Crystal, Functional, Remark, Result
a single Ru adatom on two layers of pseudomorphic Pt on Ir(111), transition-state theory on RPBE with r2SCAN+rVV10's prefactor, not checked against measurements; the added element's arrangement is assumed, Γ_hop per path in the easiest direction at 25 °C 3.6e+09 s⁻¹; Γ_hop per path in the easiest direction at 100 °C 1.3e+10 s⁻¹; Γ_hop per path in the easiest direction at 250 °C 5.9e+10 s⁻¹
a single Ir adatom on W(211), transition-state theory on RPBE with PBEsol's prefactor, the same calculation in r2SCAN+rVV10 missed its lab check on barriers, Γ_hop per path in the easiest direction at 25 °C 73 s⁻¹; Γ_hop per path in the easiest direction at 100 °C 8600 s⁻¹; Γ_hop per path in the easiest direction at 250 °C 2e+06 s⁻¹; Γ_hop per path in the easiest direction at 400 °C 4.1e+07 s⁻¹
one Mo adatom on the Cu(110) surface biaxially compressed by 1.5%, transition-state theory on RPBE with r2SCAN+rVV10's prefactor, "not checked against measurements; the adatom is metastable, as it's lower once it enters or rearranges the surface; functionals disagree on its spin", Γ_hop per path in the easiest direction at 25 °C 6e+09 s⁻¹; Γ_hop per path in the easiest direction at 100 °C 1.8e+10 s⁻¹; Γ_hop per path in the easiest direction at 250 °C 6.6e+10 s⁻¹
single Ag atom adsorbed on Mo(110), transition-state theory on r2SCAN+rVV10, this method missed its lab check on barriers, Γ_hop per path in the easiest direction at 25 °C 4.8e+08 s⁻¹; Γ_hop per path in the easiest direction at 100 °C 2e+09 s⁻¹; Γ_hop per path in the easiest direction at 250 °C 1.1e+10 s⁻¹; Γ_hop per path in the easiest direction at 400 °C 2.6e+10 s⁻¹
single Cu adatom on one layer of pseudomorphic Rh on Ru(0001), transition-state theory on r2SCAN+rVV10, "not checked against measurements; the added element's arrangement is assumed; only a scale, as the barrier is under 3 kT", Γ_hop per path in the easiest direction at 250 °C 1.8e+11 s⁻¹; Γ_hop per path in the easiest direction at 400 °C 3.1e+11 s⁻¹
single Ru adatom on fcc Co(100), transition-state theory on RPBE, the same calculation in r2SCAN+rVV10 missed its lab check on barriers, Γ_hop per path in the easiest direction at 25 °C 0.19 s⁻¹; Γ_hop per path in the easiest direction at 100 °C 84 s⁻¹; Γ_hop per path in the easiest direction at 250 °C 86000 s⁻¹; Γ_hop per path in the easiest direction at 400 °C 4e+06 s⁻¹
single Ru adatom on Ti-substituted Ta(110) (Ti in 1/4 of the top layer), transition-state theory on r2SCAN+rVV10 with PBEsol's prefactor, not checked against measurements; the slab's magnetism may be an artefact; the added element's arrangement is assumed, Γ_hop per path in the easiest direction at 25 °C 0.073 s⁻¹; Γ_hop per path in the easiest direction at 100 °C 36 s⁻¹; Γ_hop per path in the easiest direction at 250 °C 42000 s⁻¹; Γ_hop per path in the easiest direction at 400 °C 2.1e+06 s⁻¹
a single Rh adatom on two layers of pseudomorphic Cu on Rh(111), transition-state theory on r2SCAN+rVV10, "not checked against measurements; the program warned about an electronic state; the slab's magnetism may be an artefact; the added element's arrangement is assumed; the prefactor is assumed, and may be tenfold off", Γ_hop per path in the easiest direction at 25 °C 6.3e+10 s⁻¹; Γ_hop per path in the easiest direction at 100 °C 2e+11 s⁻¹